First-principles data

| formula | symmetry | theory | remark | net magnetic moment [μB/atom] |
|---|---|---|---|---|
| Mg1 Zr2 | R-3m | r2SCAN | - | 0.0 |
| In1 P1 Rh2 | Pmmn | r2SCAN | - | 0.0 |
| Ni3 O8 Sr2 | C2/m | r2SCAN+U | - | 0.0 |
| Cs4 I2 Te1 | Cmmm | r2SCAN | - | 0.0 |
| Pb3 Sr4 Tl1 | Im-3m | r2SCAN | - | 0.0 |
| MoO3 | P63 | r2SCAN+U | - | 0.0 |
| B1 Li1 O2 | Pna21 | r2SCAN | - | 0.0 |
| rhombohedral GeTe | - | r2SCANh | - | 0.0 |
| O10 Sn2 Ti3 | Pbcn | r2SCAN | - | 0.0 |
| C1 N2 O1 Y4 | R-3m | PBEsol | the magnetic order is undecided | 0.0 |
| Mg12 S21 Se2 | P3 | HSE06 | - | 0.0 |
| CuSbS2 | C2/c | r2SCAN+rVV10 | - | 0.0 |